- Cr3Si-type Mo3Sn: r2SCAN formation energy per atom 0.06 eV atom⁻¹
- ScRhCu2 in P4/mmm, tetragonal: r2SCAN (remark: doubtful) Fermi-surface average of vF 4.889 10⁵ m/s
- Ag2Cu in I4/mmm, tetragonal: r2SCAN ρ0λ within the basal plane 8.237 10⁻¹⁶ Ω m², ρλ product along [001] 8.521 10⁻¹⁶ Ω m²
- SrPdCd4 in P-6m2: PBEsol density of states N(E) averaged over approximately EF ± 0.2 eV 0.524 states/eV per atom, Voigt–Reuss–Hill shear modulus 23.75 GPa, Hill-averaged Young's modulus 63.36 GPa, elastic modulus C11 84.45 GPa, elastic modulus C12 44.62 GPa, elastic modulus C13 50.85 GPa
- KBrCl2 in R-3m: PET-MAD-S 1.6 (machine-learned potential) bulk elastic modulus 15 GPa
- Sn3Si7 in I-4m2, tetragonal: r2SCAN lattice constant a 4.059 Å, c lattice constant 29.17 Å, density 3.821 g/cc, mean NN distance 2.471 Å, d_min(Sn–first shell) 2.561 Å, largest Sn–ligand distance in the first coordination shell 2.740 Å
- VNb6In in Pm-3, cubic: PBEsol wavenumber of the lowest-lying optical phonon at the Brillouin zone centre (negative if imaginary) 109.4 cm⁻¹, electron-phonon mass enhancement parameter λ 0.466, average distance an electron travels between collisions at 300 K 2.364 nm
- rhodium: LDA+SOC density of states N(E) averaged over approximately EF ± 0.4 eV 1.408 states/eV per atom
- Ni6Ge2Si in P-6, hexagonal: PBEsol room-temperature resistivity 14.3 micro-ohm cm
- TaCuGe2 in P4/mmm, tetragonal: PBEsol wavenumber of the lowest-lying optical phonon at the Brillouin zone centre (negative if imaginary) 110.3 cm⁻¹
- Zn2TiSnO6 in R3, rhombohedral: PBEsol atomic volume 10.8 A^3/atom
- Ag2AlBS4 in I-4, tetragonal: r2SCAN atomic volume 18.6 A^3/atom
- In6WO12 in R-3, rhombohedral: r2SCAN calculated bandgap energy 2.71 eV
- WTi3Si4 in Pmm2, orthorhombic: PBEsol Debye characteristic temperature from elastic data 436.1 K
- AlSi2HS in P3m1, trigonal: rev-vdW-DF2 Voigt–Reuss–Hill shear modulus 22.83 GPa, Hill-averaged Young's modulus 55.38 GPa, elastic modulus C11 123.3 GPa, elastic modulus C12 31.72 GPa, elastic modulus C13 10.99 GPa
- K2CaCd2Te4 in C2/m, monoclinic: DD-PBE0 calculated minimum direct band gap 2.317 eV